Task: estimate the PET-OMat-S (machine-learned potential) result for cobalt monoaluminide (CoAl) [#156].
Answer: mean atomic volume 12.7 Å³/atom

Task: estimate the PBEsol result for MnNi4Si2Ge4 [#121].
Answer: mean atomic volume 14.1 Å³/atom